DFT results

| crystal | space group | method | result |
|---|---|---|---|
| CuDyO2 | No. 194 | the study of doping limits (r2SCAN, against HSE06's band edges) | n-type doping limit below the conduction-band bottom 1.78 eV; p-type doping limit above the valence-band top -0.01 eV; lower doping limit -0.01 eV |
| ZnSmAsO | No. 166 | the study of doping limits (r2SCAN, against HSE06's band edges) | n-type doping limit below the conduction-band bottom 0.69 eV; p-type doping limit above the valence-band top -1.04 eV |
| InAsSe3 | No. 36 | the study of doping limits (r2SCAN+rVV10, against HSE06's band edges) | n-type doping limit below the conduction-band bottom 0.24 eV; p-type doping limit above the valence-band top -0.03 eV; lower doping limit -0.03 eV |
| ordered W0.5Mo0.5Te2 | No. 8 | the study of doping limits (r2SCAN+rVV10, against HSE06's band edges) | n-type doping limit below the conduction-band bottom -0.54 eV |
| GaCsSb4Si2Se12 | No. 9 | the study of doping limits (r2SCAN+rVV10, against HSE06's band edges) | n-type doping limit below the conduction-band bottom 0.84 eV; p-type doping limit above the valence-band top 1.07 eV; lower doping limit 0.84 eV |
| WHoO4Cl | No. 12 | the study of doping limits (r2SCAN, against HSE06's band edges) | n-type doping limit below the conduction-band bottom 0.41 eV; p-type doping limit above the valence-band top 0.87 eV |
| LiSiAsSe | No. 29 | the study of doping limits (r2SCAN+rVV10, against HSE06's band edges) | n-type doping limit below the conduction-band bottom 0.65 eV |
| ordered SiSe0.5S1.5 | No. 14 | the study of doping limits (r2SCAN+rVV10, against HSE06's band edges) | n-type doping limit below the conduction-band bottom -0.04 eV |
| Al3YO6 | No. 15 | the study of doping limits (r2SCAN, against HSE06's band edges) | n-type doping limit below the conduction-band bottom 0.39 eV; p-type doping limit above the valence-band top 1.12 eV |
| Mo2InCuO8 | No. 2 | the study of doping limits (r2SCAN, against HSE06's band edges) | n-type doping limit below the conduction-band bottom 1.38 eV |
| Re2Sm3O9 | No. 2 | the study of doping limits (r2SCAN, against HSE06's band edges) | n-type doping limit below the conduction-band bottom -0.43 eV; p-type doping limit above the valence-band top 0.01 eV; lower doping limit -0.43 eV |
| tetragonal β-bismuth oxide | - | the study of doping limits (r2SCAN, against HSE06's band edges) | n-type doping limit below the conduction-band bottom 0.02 eV |
| Ge4Te3S | P2/c | the study of doping limits (r2SCAN+rVV10, against HSE06's band edges) | n-type doping limit below the conduction-band bottom 0.72 eV; p-type doping limit above the valence-band top -0.62 eV; lower doping limit -0.62 eV |
| KCuCO3 | Ibca | the study of doping limits (r2SCAN, against HSE06's band edges) | n-type doping limit below the conduction-band bottom 2.24 eV |
| In3Li3SiTe4Se4 | No. 81 | the study of doping limits (r2SCAN+rVV10, against HSE06's band edges) | n-type doping limit below the conduction-band bottom 1.09 eV; p-type doping limit above the valence-band top 1.00 eV; lower doping limit 1.00 eV |
| Hf2GeSeS4 | P21/m | the study of doping limits (r2SCAN+rVV10, against HSE06's band edges) | n-type doping limit below the conduction-band bottom 0.04 eV; p-type doping limit above the valence-band top -0.56 eV |
| In2Ba3O5Cl2 | No. 139 | the study of doping limits (r2SCAN, against HSE06's band edges) | n-type doping limit below the conduction-band bottom 0.09 eV; p-type doping limit above the valence-band top 0.57 eV |
| CuHgInTe3 | Cm | the study of doping limits (r2SCAN+rVV10, against HSE06's band edges) | n-type doping limit below the conduction-band bottom 0.13 eV; p-type doping limit above the valence-band top -0.05 eV; lower doping limit -0.05 eV |
| LaZnAsO | P63mc | the study of doping limits (r2SCAN, against HSE06's band edges) | n-type doping limit below the conduction-band bottom 0.16 eV; p-type doping limit above the valence-band top -0.52 eV |
| ordered Ga0.125Al0.875N | No. 8 | the study of doping limits (r2SCAN, against HSE06's band edges) | n-type doping limit below the conduction-band bottom 0.12 eV; p-type doping limit above the valence-band top 0.27 eV |
| ZrGa2Se2S2 | No. 156 | the study of doping limits (r2SCAN+rVV10, against HSE06's band edges) | n-type doping limit below the conduction-band bottom -0.87 eV |
| B2AsP | Pna21 | the study of doping limits (r2SCAN+rVV10, against HSE06's band edges) | n-type doping limit below the conduction-band bottom -0.12 eV; p-type doping limit above the valence-band top -1.21 eV |
| Rb2MoS4 (rubidium tetrathiomolybdate) | No. 62 | the study of doping limits (r2SCAN+rVV10, against HSE06's band edges) | n-type doping limit below the conduction-band bottom -1.15 eV |
| CdGaSbTe | R3m | the study of doping limits (r2SCAN+rVV10, against HSE06's band edges) | n-type doping limit below the conduction-band bottom -0.37 eV; p-type doping limit above the valence-band top -0.05 eV |
| CdCu2GeTeS3 | No. 8 | the study of doping limits (r2SCAN, against HSE06's band edges) | n-type doping limit below the conduction-band bottom 0.45 eV; p-type doping limit above the valence-band top 0.14 eV |
| ordered Mg0.5Zn0.5Te | No. 160 | the study of doping limits (r2SCAN+rVV10, against HSE06's band edges) | n-type doping limit below the conduction-band bottom 0.09 eV |
| Ga9As8N | No. 1 | the study of doping limits (r2SCAN, against HSE06's band edges) | n-type doping limit below the conduction-band bottom -0.20 eV; p-type doping limit above the valence-band top -0.51 eV |
| enargite Cu3AsS4 | - | the study of doping limits (r2SCAN, against HSE06's band edges) | n-type doping limit below the conduction-band bottom 0.34 eV; p-type doping limit above the valence-band top -1.13 eV |
| CsRb2SeF | Pna21 | the study of doping limits (r2SCAN, against HSE06's band edges) | n-type doping limit below the conduction-band bottom -0.19 eV |
| In4CdSb4S | No. 160 | the study of doping limits (r2SCAN+rVV10, against HSE06's band edges) | n-type doping limit below the conduction-band bottom -0.17 eV; p-type doping limit above the valence-band top -0.33 eV |
| Zn3IO6 | No. 146 | the study of doping limits (r2SCAN, against HSE06's band edges) | n-type doping limit below the conduction-band bottom 1.21 eV |
| CuNa2Cs3As2 | No. 194 | the study of doping limits (r2SCAN+rVV10, against HSE06's band edges) | n-type doping limit below the conduction-band bottom -0.05 eV; p-type doping limit above the valence-band top -0.17 eV |